Computed values

formula	symmetry	case	theory	V/N [Å^3/atom]
RuPdGe2Si2	R-3m	-	SevenNet-l3i5 (machine-learned potential)	17
BAlN2	Pca21	+1.5% biaxial strain in the (001) plane	PET-OMAD-S (machine-learned potential)	8